- LaScNb2O8 (space group I-4, No. 82), +3% uniaxial strain along [001]: DFT-PBE (remark: doubtful) hole effective mass (harmonic mean over directions) 1.677 m0